Simulation summary

PET-OMat-S (machine-learned potential) run on Pb2CGe in R3m finished: enthalpy of formation = 0.98 eV/atom
optB88-vdW run on ReTiS4 in P-3m1 (remark: doubtful: it includes the strain energy of another functional's geometry) finished: enthalpy of formation = -0.94 eV/atom
r²SCAN+D3(BJ)-ATM run on Pt2HfS6 in C2/m (remark: doubtful: it includes the strain energy of another functional's geometry) finished: enthalpy of formation = -0.93 eV/atom
PET-OMat-S (machine-learned potential) run on Co4Rh in R-3m finished: enthalpy of formation = 0.06 eV/atom
PBEsol run on WSSe, two-dimensional structure (remark: doubtful: it includes the strain energy of another functional's geometry) finished: enthalpy of formation = -0.58 eV/atom
PBE run on Sn4Mn6ScGe2 in P6/mmm finished: enthalpy of formation = -0.21 eV/atom
PBE+D3(BJ)+SOC run on ordered In0.5Ga0.5Sb in Pmc21 (remark: doubtful: it includes the strain energy of another functional's geometry) finished: enthalpy of formation = -0.06 eV/atom
PET-OMAD-S (machine-learned potential) run on Cd4SnS4Se in I-4m2 finished: enthalpy of formation = -0.50 eV/atom
r2SCAN run on TaWCSi in R3m finished: enthalpy of formation = -0.10 eV/atom
PBE+U run on PtGd4Mg in F-43m finished: enthalpy of formation = -0.46 eV/atom
LDA run on InAl2Ga3N3P3 in P31m finished: enthalpy of formation = -0.62 eV/atom
PBEsol run on CrCdSi in C2 finished: enthalpy of formation = 0.20 eV/atom